DFT results

According to r2SCAN, monoclinic CdCu2GeSe3S (Cm) has a conduction-band effective mass of 0.06 m₀.
At the rev-vdW-DF2 level, a film, in (100) orientation, of NiCaCN (≈9-Å-thick layer with the outermost Ca substituted by Sr, indices in the ordered crystal's lattice basis) shows a density of states N(E) averaged over approximately EF ± 0.2 eV of 0.478 states/eV per atom.
According to r2SCAN, orthorhombic Sn2Au2CuAg(100) surface (Immm) (7.9 Å thick layer) has a vacuum work function of 4.38 eV.
At the PBEsol level, rhombohedral PtCuF6(10-10) surface (R-3) (7.2 Å thick layer) shows a specific surface energy of 0.84 J/m2.
At the PBEsol level, tetragonal Cu2USi2(100) surface (I4/mmm) (3.9 Å thick layer) shows a mean nearest-neighbour (NN) spacing of 2.436 Å, a film thickness t from the outermost nuclear positions of 2.099 Å and a minimum distance between any two atoms of 2.322 Å.
According to SevenNet-0 (machine-learned potential), V_Pd (q = 0) (site 5 of 5) in tetragonal Pd12Sc3Sb (P4/mmm) (32-site supercell, all Δμ = 0 relative to the elemental phases) has an E_f of 1.10 eV.
At the PET-OMat-S (machine-learned potential) level, Sn_Ge in monoclinic Ge2N2O (Cm) (1/12 substitution) shows a substitutional energy of 1.10 eV.
At the r2SCAN level, rhombohedral MgBaSe2O8 (R-3) shows a formation energy from the elements of -1.73 eV per atom.
At the LDA level, H_i (q = 0) in rhombohedral Al6GaAs6Sb (R3m) (42-site supercell, all Δμ = 0 relative to the elemental phases) (remark: doubtful: it includes the strain energy of another functional's geometry) shows an E_f of 1.50 eV.
At the LDA level, Ga_Al in cubic Al12V (Im-3) (1/24 substitution) (remark: doubtful: it includes the strain energy of another functional's geometry) shows a substitutional energy of 0.01 eV.
According to HISS, the (11-20) surface of HfZrC (P3m1) (4.9 Å film) has a density of states N(E) averaged over approximately EF ± 0.2 eV of 0.517 states/eV per atom.
According to PBEsol, V_Al (q = 0) (next to 6 Al, 4 Pt and 4 Ru) in tetragonal Al4Pt2RhRu (P4mm) (32-site supercell, all Δμ = 0 relative to the elemental phases) has an E_f of 3.16 eV.